{"formula": "hydroxyl-covered (-111) face of monoclinic-phase HfO2 with 2.3 singly coordinated and 2.3 bridging OH species per nm²", "case": "reaction O-H* + Hf(NMe2)4 → O-Hf(NMe2)3* + HNMe2 (Hf(NMe2)4 = tetrakis(dimethylamido)hafnium) at a full inhibitor layer of aniline (bound by aniline + OH* → C6H6N* + H2O; 4.6 per nm²), less one molecule per cell,, A = 1.31 nm², P = 10 Pa", "xc": "transition-state theory on HSE06-D3(BJ)//r²SCAN+rVV10", "remark": "not checked against measurements; a higher saddle may lie on the way; from a constrained structure, not a true saddle; with estimated vibrations", "base-10 logarithm of the per-site net rate in s⁻¹ at 150 °C, assuming no competing reactions": -44.3, "base-10 logarithm of the per-site net rate in s⁻¹ at 250 °C, assuming no competing reactions": -37.5, "base-10 logarithm of the per-site net rate in s⁻¹ at 350 °C, assuming no competing reactions": -32.9}
{"formula": "bare Ru(0001)", "case": "reaction CoCp2 → Co(C5H5)* + C5H5* (CoCp2 = bis(cyclopentadienyl)cobalt) at a full inhibitor layer of bis(dimethylamino)dimethylsilane (bound by SiMe2(NMe2)2 → SiC6H17N2* + ½ H2; 1.9 per nm²), 1.57 nm² cell, gas at 10 Pa", "xc": "transition-state theory on rev-vdW-DF2//r²SCAN+rVV10", "remark": "not checked against measurements; from a constrained structure, not a true saddle; the inhibitors move aside, over an unknown barrier; the product can fall back, so it assumes a further step that takes 1 s; with estimated vibrations", "base-10 logarithm of the per-site net rate in s⁻¹ at 150 °C, assuming no competing reactions": -19.2, "base-10 logarithm of the per-site net rate in s⁻¹ at 250 °C, assuming no competing reactions": -18.4, "base-10 logarithm of the per-site net rate in s⁻¹ at 350 °C, assuming no competing reactions": -17.8}
{"formula": "amorphous MoO3 with 4.1 OH per nm² (a model of molybdenum's native oxide), carrying the product of Ru(cymene)(chd) → Ru(cymene)* + chd", "case": "reaction Ru(cymene)* + H2 → Ru(H2)* + cymene, A = 1.46 nm², P = 10 Pa", "xc": "transition-state theory on r²SCAN+rVV10", "remark": "not checked against measurements; a lower path may exist; a structure isn't fully relaxed; from a constrained structure, not a true saddle; includes a rearrangement of the surface; its electronic state is in doubt; one patch of a glass that a learned potential made; the precursor's own reaction is doubtful; with estimated vibrations", "base-10 logarithm of the per-site net rate in s⁻¹ at 150 °C, assuming no competing reactions": -8.6, "base-10 logarithm of the per-site net rate in s⁻¹ at 250 °C, assuming no competing reactions": -6.1, "base-10 logarithm of the per-site net rate in s⁻¹ at 350 °C, assuming no competing reactions": -4.5, "base-10 logarithm of the per-site net rate in s⁻¹ at 450 °C, assuming no competing reactions": -3.3}
{"formula": "amorphous SiO2 with 4.1 OH per nm²", "case": "reaction Mo(MeCp)(CO)2(NO) → Mo(MeCp)(CO)(NO)* + CO (Mo(MeCp)(CO)2(NO) = dicarbonyl(methylcyclopentadienyl)(nitrosyl)molybdenum) at a full inhibitor layer of bis(dimethylamino)dimethylsilane (bound by SiMe2(NMe2)2 + H* → SiC4H12N* + C2H7N; 2.1 per nm²), less one molecule per cell,, 1.45 nm² cell, gas at 10 Pa", "xc": "transition-state theory on ωB97M-V//r²SCAN+rVV10", "remark": "not checked against measurements; one patch of a glass that a learned potential made; the reference layer relaxed to a lower form; the slab has a lower form; with estimated vibrations", "base-10 logarithm of the per-site net rate in s⁻¹ at 150 °C, assuming no competing reactions": -13.4, "base-10 logarithm of the per-site net rate in s⁻¹ at 250 °C, assuming no competing reactions": -11.2, "base-10 logarithm of the per-site net rate in s⁻¹ at 350 °C, assuming no competing reactions": -9.7}
{"formula": "pristine Cu(111)", "case": "reaction [C6H6N]* + Si(NCO)4 → NCO* + [C6H6N]Si(NCO)3 at a full inhibitor layer of aniline (bound by aniline → C6H6N* + ½ H2; 5.4 per nm²), A = 1.48 nm², P = 10 Pa", "xc": "transition-state theory on rev-vdW-DF2//r²SCAN+rVV10", "remark": "not checked against measurements; a higher saddle may lie on the way; a surface atom is drawn up, over an unknown barrier; an unconfirmed saddle; the separated products may be too high; with estimated vibrations", "base-10 logarithm of the per-site net rate in s⁻¹ at 150 °C, assuming no competing reactions": -21.3, "base-10 logarithm of the per-site net rate in s⁻¹ at 250 °C, assuming no competing reactions": -17.6, "base-10 logarithm of the per-site net rate in s⁻¹ at 350 °C, assuming no competing reactions": -15.1}
{"formula": "0.50 ML O/Mo(110) in the (2×1) phase (3-fold hollow sites)", "case": "reaction MoCl5 → MoCl4* + Cl* at a full inhibitor layer of (dimethylamino)trimethylsilane (bound by SiMe3(NMe2) → SiC3H9* + C2H6N*; 1.1 per nm²), less one molecule per cell,, A = 1.82 nm², P = 10 Pa", "xc": "transition-state theory on rev-vdW-DF2//r²SCAN+rVV10", "remark": "not checked against measurements; an upper limit; other bonds change too; with estimated vibrations", "base-10 logarithm of the per-site net rate in s⁻¹ at 250 °C, assuming no competing reactions": 4.1, "base-10 logarithm of the per-site net rate in s⁻¹ at 400 °C, assuming no competing reactions": 4.1, "base-10 logarithm of the per-site net rate in s⁻¹ at 550 °C, assuming no competing reactions": 4.0}
{"formula": "bare W(110)", "case": "reaction Hf(NMe2)4 → C8H23HfN4* + H* (by C-H scission; Hf(NMe2)4 = tetrakis(dimethylamido)hafnium) at a full inhibitor layer of acetone (bound by acetone → C3H5O* + ½ H2; 4.7 per nm²), less one molecule per cell,, 1.48 nm² cell, gas at 10 Pa", "xc": "transition-state theory on optB88-vdW//r²SCAN+rVV10", "remark": "not checked against measurements; assumes that the H is carried off; with estimated vibrations", "base-10 logarithm of the per-site net rate in s⁻¹ at 150 °C, assuming no competing reactions": -2.6, "base-10 logarithm of the per-site net rate in s⁻¹ at 250 °C, assuming no competing reactions": -3.4, "base-10 logarithm of the per-site net rate in s⁻¹ at 350 °C, assuming no competing reactions": -3.9}
{"formula": "bare NiSi(010), in the setting Pnma, whose b is the shortest axis", "case": "reaction RuCp2 → C10H9Ru* + H* (by C-H scission; RuCp2 = bis(cyclopentadienyl)ruthenium), 1.13 nm² cell, gas at 10 Pa", "xc": "transition-state theory on r²SCAN+rVV10", "remark": "this method missed its lab check on sticking probabilities; a higher saddle may lie on the way; assumes that the H is carried off; crowded by its periodic images; the adsorbed molecule has a nearly broken bond; the slab has a lower form; with estimated vibrations", "base-10 logarithm of the per-site net rate in s⁻¹ at 150 °C, assuming no competing reactions": -4.2, "base-10 logarithm of the per-site net rate in s⁻¹ at 250 °C, assuming no competing reactions": -1.0, "base-10 logarithm of the per-site net rate in s⁻¹ at 350 °C, assuming no competing reactions": 1.1, "base-10 logarithm of the per-site net rate in s⁻¹ at 450 °C, assuming no competing reactions": 2.6}
{"formula": "O-covered TiN(111) (1 ML O in the sites the next N layer would occupy), 1/3 of the O carrying H", "case": "reaction O-H* + Hf(NMe2)4 → O-Hf(NMe2)3* + HNMe2 (Hf(NMe2)4 = tetrakis(dimethylamido)hafnium) at a full inhibitor layer of 3-hexyne (bound by hexyne + H* → C6H11*; 3.1 per nm²), A = 1.62 nm², P = 10 Pa", "xc": "transition-state theory on optB88-vdW//r²SCAN+rVV10", "remark": "not checked against measurements; from a constrained structure, not a true saddle; the final products' energy is unknown; with estimated vibrations", "base-10 logarithm of the per-site net rate in s⁻¹ at 150 °C, assuming no competing reactions": -65.7, "base-10 logarithm of the per-site net rate in s⁻¹ at 250 °C, assuming no competing reactions": -54.2, "base-10 logarithm of the per-site net rate in s⁻¹ at 350 °C, assuming no competing reactions": -46.3}
{"formula": "pristine W-terminated WC(0001) surface", "case": "reaction Hf(NMe2)4 → C8H23HfN4* + H* (by C-H scission; Hf(NMe2)4 = tetrakis(dimethylamido)hafnium) at a full inhibitor layer of aniline (bound by aniline → C6H6N* + ½ H2; 3.4 per nm²), less one molecule per cell,, A = 0.88 nm², P = 10 Pa", "xc": "transition-state theory on r²SCAN+rVV10", "remark": "not checked against measurements; assumes that the H is carried off; crowded by its periodic images; the layer has a lower form; with estimated vibrations", "base-10 logarithm of the per-site net rate in s⁻¹ at 150 °C, assuming no competing reactions": 3.4, "base-10 logarithm of the per-site net rate in s⁻¹ at 250 °C, assuming no competing reactions": 1.5, "base-10 logarithm of the per-site net rate in s⁻¹ at 350 °C, assuming no competing reactions": 0.1}
{"formula": "a-Si3N4 surface bearing 4.3 NH2 groups and 4.3 NH groups per nm²", "case": "reaction Mo(CO)6 → Mo(CO)5* + CO at a full inhibitor layer of octylphosphonic acid (bound by OctPO3H2 + NH2* → PC8H18O3* + NH3; 4.3 per nm²), A = 1.16 nm², P = 10 Pa", "xc": "transition-state theory on r²SCAN+rVV10", "remark": "not checked against measurements; from a constrained structure, not a true saddle; its edge-sharing tetrahedra may be unusually reactive; one patch of a glass that a learned potential made; other bonds change too; the final products' energy is unknown; the slab has a lower form; with estimated vibrations", "base-10 logarithm of the per-site net rate in s⁻¹ at 150 °C, assuming no competing reactions": -97.0, "base-10 logarithm of the per-site net rate in s⁻¹ at 250 °C, assuming no competing reactions": -78.5, "base-10 logarithm of the per-site net rate in s⁻¹ at 350 °C, assuming no competing reactions": -65.9}
{"formula": "wurtzite CoO(0001) with 5.7 bridging OH per nm² (a model of native cobalt oxide)", "case": "reaction [C4H9O3P]H* + HfCl4 → [C4H9O3P]HfCl3* + HCl at a full inhibitor layer of butylphosphonic acid (bound by BuPO3H2 → PC4H10O3* + H*; 2.8 per nm²), A = 1.40 nm², P = 10 Pa", "xc": "transition-state theory on rev-vdW-DF2//r²SCAN+rVV10", "remark": "not checked against measurements; a chelated product may be lower; from a constrained structure, not a true saddle; the rate leaves out the wait in a deeper state, so may be far too fast; the top is only an upper limit; the top may be a constrained point on the way into the layer; this method nearly closes the oxide's gap; with estimated vibrations", "base-10 logarithm of the per-site net rate in s⁻¹ at 250 °C, assuming no competing reactions": 3.4, "base-10 logarithm of the per-site net rate in s⁻¹ at 350 °C, assuming no competing reactions": 2.7}
{"formula": "hydroxylated hexagonal La2O3(0001), with 10.0 OH per nm²", "case": "reaction Ru(tmm)(CO)3 → Ru(tmm)(CO)2* + CO (Ru(tmm)(CO)3 = tricarbonyl(trimethylenemethane)ruthenium) at a full inhibitor layer of butanethiol (bound by BuSH + OH* → C4H9S* + H2O; 5.8 per nm²), 1.20 nm² cell, gas at 10 Pa", "xc": "transition-state theory on r²SCAN+rVV10", "remark": "not checked against measurements; from a constrained structure, not a true saddle; the final products' energy is unknown; the slab has a lower form; the surface has many forms, and lower ones may exist; with estimated vibrations", "base-10 logarithm of the per-site net rate in s⁻¹ at 150 °C, assuming no competing reactions": -94.0, "base-10 logarithm of the per-site net rate in s⁻¹ at 250 °C, assuming no competing reactions": -76.3, "base-10 logarithm of the per-site net rate in s⁻¹ at 350 °C, assuming no competing reactions": -64.2}
{"formula": "clean, unfunctionalized surface of amorphous Al2O3", "case": "reaction Mo(PhEt)2 → Mo(PhEt)* + PhEt (Mo(PhEt)2 = bis(ethylbenzene)molybdenum), A = 1.11 nm², P = 10 Pa", "xc": "transition-state theory on rev-vdW-DF2//r²SCAN+rVV10", "remark": "this method missed its lab check on sticking probabilities; a lower path may exist; crowded by its periodic images; from a constrained structure, not a true saddle; includes a rearrangement of the surface; one patch of a glass that a learned potential made; with estimated vibrations", "base-10 logarithm of the per-site net rate in s⁻¹ at 150 °C, assuming no competing reactions": -5.1, "base-10 logarithm of the per-site net rate in s⁻¹ at 250 °C, assuming no competing reactions": -2.9, "base-10 logarithm of the per-site net rate in s⁻¹ at 350 °C, assuming no competing reactions": -3.0, "base-10 logarithm of the per-site net rate in s⁻¹ at 450 °C, assuming no competing reactions": -3.1}
{"formula": "AlN(0001) with its topmost Al atoms 75% NH2-capped and 25% NH3-capped, following MoO2Br2 chemisorption via N-H* + MoO2Br2 → N-MoO2Br* + HBr", "case": "reaction MoO2Br* + H2 → MoHO2* + HBr, A = 1.00 nm², P = 10 Pa", "xc": "transition-state theory on optB88-vdW//r²SCAN+rVV10", "remark": "not checked against measurements; an unconfirmed saddle; the adsorbed by-product has given its proton to another atom; the polar slab has an unscreened field; the precursor's own reaction is doubtful; with estimated vibrations", "base-10 logarithm of the per-site net rate in s⁻¹ at 150 °C, assuming no competing reactions": -14.5, "base-10 logarithm of the per-site net rate in s⁻¹ at 250 °C, assuming no competing reactions": -11.0, "base-10 logarithm of the per-site net rate in s⁻¹ at 350 °C, assuming no competing reactions": -8.5, "base-10 logarithm of the per-site net rate in s⁻¹ at 450 °C, assuming no competing reactions": -6.8}
{"formula": "amorphous WO3 with 4.1 OH per nm² (a model of tungsten's native oxide), carrying the product of MoF6 → MoF5* + F*", "case": "reaction MoF5* + H2 → MoHF4* + HF, A = 1.46 nm², P = 10 Pa", "xc": "transition-state theory on optB88-vdW//r²SCAN+rVV10", "remark": "not checked against measurements; a higher saddle may lie on the way; an unconfirmed saddle; one patch of a glass that a learned potential made; the precursor's own reaction is doubtful", "base-10 logarithm of the per-site net rate in s⁻¹ at 150 °C, assuming no competing reactions": -17.5, "base-10 logarithm of the per-site net rate in s⁻¹ at 250 °C, assuming no competing reactions": -13.7, "base-10 logarithm of the per-site net rate in s⁻¹ at 350 °C, assuming no competing reactions": -11.1, "base-10 logarithm of the per-site net rate in s⁻¹ at 450 °C, assuming no competing reactions": -9.3}